| Crystal | Symmetry | Theory | Remark | Mixing enthalpy with respect to R-3m MgCdCl2 and R-3m MgZnCl2 [meV atom⁻¹] |
|---|---|---|---|---|
| monoclinic Mg3ZnCd2Cl6 | C2/m | LAK | doubtful: it includes the strain energy of another functional's geometry | -0.349 |